Computed values

| compound | case | theory | remark | change in zero-point energy from the separated reactants to the product [eV] |
|---|---|---|---|---|
| pristine TiN(100) surface | reaction Ru(dmbd)(CO)3 → Ru(dmbd)(CO)2* + CO* (dissociative adsorption; dmbd = 2,3-dimethylbutadiene), slab model with a 1.16 nm² lateral cell | r²SCAN+rVV10 | a further reaction gives a lower product | -0.04 |